Simulation summary

With r2SCAN meta-GGA, we obtain for substitutional tungsten on the silicon site (W_Si) in 3C-silicon carbide (charge +1, 1 unpaired electron) (remark: the force constants are rough) an on-site IFC of W (softest axis) of 26.0 eV/Å², an intermediate principal on-site spring constant k_mid of tungsten of 26.0 eV/Å² and a largest eigenvalue of the on-site force-constant matrix of W of 39.9 eV/Å².